First-principles data

solid W(C8H10O2)(CO)3 (C8H10O2 has SMILES COc1cccc(OC)c1), Pnma molecular solid, Z = 8, packing assumed isostructural with the Cr analogue (hypothetical) | rev-vdW-DF2 | average W–C bond length: 2.257 Å | smallest intermolecular O–H separation: 2.22 Å | smallest intermolecular C–H separation: 2.61 Å | min. intermol. C-C dist.: 3.24 Å | smallest intermolecular W–C separation: 4.19 Å